Within MACE-MPA-0 (machine-learned potential), Mn2Li3Au3 [Pmmm] (remark: not the ground state) is found to have a wavenumber of the lowest-lying optical phonon at the Brillouin zone centre (negative if imaginary) of 14.22 1/cm.
SrMgAl4 [F-43m] was studied in MACE-MPA-0 (machine-learned potential), where its wavenumber of the lowest-lying optical phonon at the Brillouin zone centre (negative if imaginary) equals 131.2 1/cm.
Within PET-OMat-S (machine-learned potential), CdScAlS2Te2 [C2] is found to have a wavenumber of the lowest-lying optical phonon at the Brillouin zone centre (negative if imaginary) of 42.91 1/cm.
carbon tetrafluoride (CF4) [C2/c] was studied in HSE06+D3, where its wavenumber of the lowest-lying optical phonon at the Brillouin zone centre (negative if imaginary) equals 36.61 1/cm.
Cs4Ag2AsP [Amm2] was studied in MACE-MPA-0+D3(BJ) (machine-learned potential), where its wavenumber of the lowest-lying optical phonon at the Brillouin zone centre (negative if imaginary) equals 47.93 1/cm.
Within PET-OMat-S (machine-learned potential), a 2D slab of SnTiS2Se2 is found to have a wavenumber of the lowest-lying optical phonon at the Brillouin zone centre (negative if imaginary) of -110.7 1/cm.
Ag7Mg [Fmmm] was studied in HSE06, where its wavenumber of the lowest-lying optical phonon at the Brillouin zone centre (negative if imaginary) equals 66.83 1/cm.
Within EAM (force field), AuPd4 [R-3m] is found to have a wavenumber of the lowest-lying optical phonon at the Brillouin zone centre (negative if imaginary) of 42.02 1/cm.
Ti3Ir2NiIn2Si [Amm2] was studied in SevenNet-l3i5 (machine-learned potential), where its wavenumber of the lowest-lying optical phonon at the Brillouin zone centre (negative if imaginary) equals 66.43 1/cm.
Within PET-OMat-S (machine-learned potential), Mn3SiTe4 [I-42m] (remark: not the ground state) is found to have a wavenumber of the lowest-lying optical phonon at the Brillouin zone centre (negative if imaginary) of 58.57 1/cm.
Fe2CoPt3Ni2 [R3m] was studied in EAM (force field), where its wavenumber of the lowest-lying optical phonon at the Brillouin zone centre (negative if imaginary) equals 30.25 1/cm.
Fr2KInCl6 [Fm-3m] was studied in PBEsol, where its wavenumber of the lowest-lying optical phonon at the Brillouin zone centre (negative if imaginary) equals -25.69 1/cm, its direction-averaged optical dielectric constant equals 2.869, its energy at which optical absorption first reaches 10 per micrometre equals 4.567 eV, its reflectance R at λ = 589 nm equals 8.624 %, its n at 589 nm equals 1.831 and its extinction coefficient at 589 nm equals 0.000.